Calculated properties

| formula | symmetry | method | formation enthalpy [eV atom⁻¹] | experiment |
|---|---|---|---|---|
| cesium tetratellurite | P1 | r²SCAN | -1.27 | - |
| MgSi₃Y₄ | P3̄1m | r²SCAN | -0.67 | - |
| Na2Sr2Ti4VSi2O16(PO4) | C2 | r²SCAN | -3.06 | - |
| MgSe₂Sn | R3̄m | r2SCAN+rVV10 | -0.89 | - |
| K3TbCl6 | R3 | r²SCAN | -2.44 | - |
| BaHoCu2O5 | P4/mmm | r²SCAN | -2.14 | - |
| GaGe2Te3 | P3m1 | r2SCAN+rVV10 | -0.14 | - |
| Al₃Pt₂Ti | Pn3̄m | r²SCAN | -0.86 | - |
| Br₂OY | C2/m | r2SCAN+rVV10 | -2.42 | - |
| Ba₅BiIn₅ | P6̄m2 | r²SCAN | -0.71 | - |
| CuLuS₂ | P2₁/c | r2SCAN+rVV10 | -1.54 | - |
| diantimony tetroxide | Pnna | r2SCAN+rVV10 | -1.56 | Sb2O4 (phase not stated): formation enthalpy -895 kJ/mol (298 K) |
| TlGaS2 | I-4m2 | HSE06 | -0.66 | - |
| CdMoTi₂ | Cmmm | r2SCAN+rVV10 | -0.05 | - |
| Mg₂Mo₅N₉Zn₂ | R3m | r²SCAN | -0.69 | - |
| NaLuHg2O4 | C2/c | r²SCAN | -1.77 | - |